Computed values

Compound	Symmetry	Case	Theory	Result
TlCoRhO4	Pnma	(001) surface	r2SCAN	work function φ 4.76 eV
Ir4Zn2GaSi	R-3m, no. 166	-	r2SCAN	volume per atom 13.3 A^3/atom